First-principles data

Compound	Symmetry	System	Method	Remark	Result
SiO2 on Si(001) (model 3)	-	O atom (bonded to 2 Si at 1.60 Å with an angle of 156°; 2.9 Å from the defect's centre; 4.6 Å into the amorphous SiO2 from the other interface) at an O dangling bond (backed by one Si) with F in place of the O (charge 0; 5.4 Å into the amorphous SiO2 from the interface) in a stack	r2SCAN ΔSCF on HSE06 geometries	atoms' shifts narrowly missed their lab check; one small model of the interface	core-level O 1s binding-energy shift (relative to the same atom without the defect) -0.37 eV
amorphous Ga-Zn oxide (Ga:Zn = 1:2)	-	O atom (of a hydroxyl; neighbours Ga at 1.88 Å (which has 4 O), Zn at 1.98 Å (4 O); H at 1.037 Å; 1.04 Å from the defect) at interstitial H (charge +1; as a hydroxyl; nearest metals Ga at 2.3 Å, Zn at 2.4 Å, Ga at 2.4 Å, Ga at 2.6 Å and Zn at 2.7 Å)	LAK ΔSCF on r2SCAN geometries	a learned potential made the glass; without the cell's charged background, about 0.2 eV higher per unit of positive charge	core-level O 1s binding-energy shift (relative to its element's mean in the defect-free film) 1.37 eV
amorphous In-Zn mixed oxide with a molar In-to-Zn ratio of 1:5	-	O atom (of a hydroxyl; neighbours Zn at 2.03 Å (which has 4 O), Zn at 2.04 Å (4 O), In at 2.42 Å (6 O); H at 1.001 Å; 1.0 Å from the defect) at interstitial H (charge -1; as a hydroxyl; nearest metals Zn at 2.4 Å, Zn at 2.4 Å, In at 2.6 Å, Zn at 2.7 Å and In at 2.9 Å)	HSE06 ΔSCF on r2SCAN geometries	a learned potential made the glass; it may ionize in a larger cell; metals trap two of the electrons, and in HSE06 such forms are almost never as stable as charge +1; without the cell's charged background, about 0.2 eV higher per unit of positive charge	core-level O 1s binding-energy shift (relative to its element's mean in the defect-free film) 1.01 eV
amorphous Al2O3 on amorphous In3GaZn2O8	-	O atom (bonded to 1 Al at 1.73 Å, 1 Zn at 1.94 Å and 1 In at 2.06 Å; 2.8 Å from the defect's centre; 0.2 Å into the amorphous In3GaZn2O8 from the interface) at an O vacancy with added H (charge +1; 0.8 Å into the amorphous In3GaZn2O8 from the interface) in a stack	HSE06 ΔSCF	atoms' shifts narrowly missed their lab check; one small model of the interface	core-level O 1s binding-energy shift (relative to the same atom without the defect) 0.14 eV
amorphous In-Ga oxide (In:Ga = 1:5)	-	O atom (neighbours Ga at 1.93 Å (which has 5 O), Ga at 1.95 Å (5 O), In at 2.08 Å (5 O), Ga at 2.29 Å (5 O); 2.43 Å from the defect) at interstitial H (charge -1; as H on metal; nearest metals Ga at 1.5 Å, In at 2.2 Å, Ga at 2.7 Å, Ga at 3.1 Å and Ga at 3.2 Å)	LAK ΔSCF on r2SCAN geometries	not checked against measurements; a learned potential made the glass; usually not the lowest form at this charge; without the cell's charged background, about 0.2 eV higher per unit of positive charge	core-level O 1s binding-energy shift (relative to its element's mean in the defect-free film) -0.63 eV
amorphous In-Ga mixed oxide with a molar In-to-Ga ratio of 1:2	-	O atom (of a hydroxyl; neighbours Ga at 2.09 Å (which has 5 O), In at 2.23 Å (5 O), In at 2.35 Å (6 O); H at 1.007 Å; 1.01 Å from the defect) at interstitial H (charge +1; as a hydroxyl; nearest metals Ga at 2.3 Å, In at 2.4 Å, In at 2.6 Å, Ga at 2.7 Å and In at 2.9 Å)	LAK ΔSCF on r2SCAN geometries	a learned potential made the glass; without the cell's charged background, about 0.2 eV higher per unit of positive charge	core-level O 1s binding-energy shift (relative to its element's mean in the defect-free film) 0.72 eV
amorphous SiO₂ bearing 4.1 OH groups per square nanometer	-	O atom (in CH3O3S; bonded to S; one of 2 alike) of the adsorbed product of the step OH* + MeSO3H → O3SMe* + H2O, at a coverage of 0.69/nm²	PBEsol ΔSCF on r2SCAN+rVV10 geometries	not checked against measurements; one small patch, and a learned potential made the glass; the surface is metastable, as it has a lower form; the product may have lower forms	core-level O 1s binding-energy shift (relative to O bonded to S in gaseous MeSO3H) -0.31 eV
amorphous SiO₂ with an amorphous HfO₂ overlayer	-	O atom (bonded to 3 Hf at 2.05 to 2.37 Å; 5.3 Å from the defect's centre; 2.5 Å into the amorphous HfO2 from the interface) at interstitial H (charge -1; 1.8 Å into the amorphous SiO2 from the interface) in a stack	HSE06 ΔSCF	atoms' shifts narrowly missed their lab check; one small model of the interface	core-level O 1s binding-energy shift (relative to the same atom without the defect) -0.14 eV
amorphous Ga-Zn mixed oxide with a molar Ga-to-Zn ratio of 5:1	-	O atom (neighbours Ga at 1.87 Å (which has 4 O), Ga at 1.88 Å (5 O), Ga at 1.98 Å (4 O); 2.66 Å from the defect) at interstitial H (charge -1; as H on metal; nearest metals Ga at 1.5 Å, Ga at 2.4 Å, Ga at 2.6 Å, Ga at 3.0 Å and Ga at 3.1 Å)	LAK ΔSCF on r2SCAN geometries	not checked against measurements; a learned potential made the glass; usually not the lowest form at this charge; without the cell's charged background, about 0.2 eV higher per unit of positive charge	core-level O 1s binding-energy shift (relative to its element's mean in the defect-free film) -0.60 eV
α-Al₂O₃	R3̄c, rhombohedral	Hf–Ga defect pair (Hf_Al–Ga_Al), charge +1, atom: O with 2 Al at 1.87 to 1.88 Å, 1 Ga at 2.11 Å and 1 Hf at 2.11 Å, 2.1 Å from the defect	PBEsol ΔSCF on r2SCAN geometries	such values missed their lab check	core-level O 1s binding-energy shift (relative to the perfect crystal) 0.33 eV
orthorhombic Hf₀.₅Zr₀.₅O₂ sandwiched between W(001) electrodes with 6.0 additional O atoms/nm²	-	O atom (bonded to 1 W at 2.03 Å and 2 Zr at 2.12 to 2.15 Å; 3.1 Å from the defect's centre; 2.2 Å into the orthorhombic Hf0.5Zr0.5O2 from the electrode's outer plane that the polarization points towards) at N on O's site (in the electrode's outer plane that the polarization points towards) in a stack	LAK ΔSCF on r2SCAN geometries	atoms' shifts narrowly missed their lab check; one small model of the interface; the stack has a lower, rebuilt form; includes a wider rearrangement of the stack; atoms move off their sites	core-level O 1s binding-energy shift (relative to the same atom without the defect) 0.73 eV
amorphous Al₂O₃ with an amorphous HfO₂ overlayer	-	O atom (bonded to 1 H at 1.02 Å and 2 Al at 1.77 to 1.83 Å; bonded to the added H; 4.1 Å into the amorphous Al2O3 from the interface) at interstitial H (charge +1; 4.9 Å into the amorphous Al2O3 from the interface) in a stack	PBEsol ΔSCF on HSE06 geometries	atoms' shifts narrowly missed their lab check; one small model of the interface	core-level O 1s binding-energy shift (relative to the mean line inside the amorphous Al2O3 without the defect) 1.51 eV; initial-state part of the O 1s shift (relative to the mean line inside the amorphous Al2O3 without the defect) 1.01 eV; final-state (screening) part of the O 1s shift (relative to the mean line inside the amorphous Al2O3 without the defect) 0.50 eV
Al2O3 on As-terminated In0.5Ga0.5As(001)	-	added O atom (bonded to 1 Al at 1.72 Å and 1 Ga at 1.81 Å with an angle of 137°; 0.7 Å into the In0.5Ga0.5As from the interface) at an As dangling bond (backed by one Al, one Ga and one In) with O in place of the As (charge 0; 0.7 Å into the In0.5Ga0.5As from the interface) in a stack	PBEsol ΔSCF on HSE06 geometries	atoms' shifts narrowly missed their lab check; one small model of the interface; the alloy is an ordered stand-in; includes this model's interface dipole	core-level O 1s binding-energy shift (relative to the mean line inside the amorphous Al2O3 without the defect) -2.50 eV; initial-state part of the O 1s shift (relative to the mean line inside the amorphous Al2O3 without the defect) -1.39 eV; final-state (screening) part of the O 1s shift (relative to the mean line inside the amorphous Al2O3 without the defect) -1.11 eV
amorphous Al₂O₃ with an amorphous ZrO₂ overlayer	-	O atom (bonded to 3 Zr at 2.03 to 2.19 Å; 2.3 Å from the defect's centre; 1.5 Å into the amorphous ZrO2 from the interface) at an O vacancy (charge 0; 0.1 Å into the amorphous Al2O3 from the interface) in a stack	PBEsol ΔSCF on HSE06 geometries	atoms' shifts narrowly missed their lab check; one small model of the interface	core-level O 1s binding-energy shift (relative to the same atom without the defect) 0.16 eV; initial-state part of the O 1s shift (relative to the same atom without the defect) 0.18 eV; final-state (screening) part of the O 1s shift (relative to the same atom without the defect) -0.02 eV
beta-Ga₂O₃	C2/m, monoclinic	S–Mg defect pair (S_O–Mg_Ga), charge +1, on the Ga site with 6 O at 1.94 to 2.07 Å and the O site with 3 Ga at 1.84 to 1.94 Å, atom: O with 1 S at 1.70 Å and 2 Ga at 1.96 to 2.18 Å, 1.7 Å from the defect	r2SCAN ΔSCF	such values missed their lab check	core-level O 1s binding-energy shift (relative to the same site in the perfect crystal) 2.25 eV; core-level O 1s binding-energy shift (relative to the mean over O's sites in the perfect crystal) 2.03 eV; initial-state part of the O 1s shift (relative to the same site in the perfect crystal) 2.47 eV; final-state (screening) part of the O 1s shift (relative to the same site in the perfect crystal) -0.22 eV
clean hexagonal La₂O₃(0001)	-	O atom (in CHO2; bonded to C, and to La of the surface; accepting an H bond from O) of reacted HCOOH (split into CHO2 (on La) and H (on O)), at a coverage of 0.83/nm²	PBEsol ΔSCF on r2SCAN+rVV10 geometries	its lab check passed, but had no case like this; the substrate's O line converged slowly; other products may be lower; a little less sure, as it converged slowly	core-level O 1s binding-energy shift (relative to the substrate's own line) 3.03 eV